DFT results

γ-Y2Si2O7 by MACE-MPA-0 (machine-learned potential) => E_form -3.39 eV atom⁻¹